compound	space group	theory	average effective mass of the heavier carrier [m_0]
montroydite (HgO)	Pnma	r²SCAN	1.37